Simulation summary

* LaY2Pd9 (P4/mmm, tetragonal), Pd-site Ni (Ni_{Pd}) (site 2 of 4), 1 of 18 replaced: r²SCAN unit cell dimension a 4.125 Å, c-axis length 12.33 Å, ⟨d⟩ from the doped site to its 12 NNs 2.874 Å, relative variation of the volume per atom -0.754 %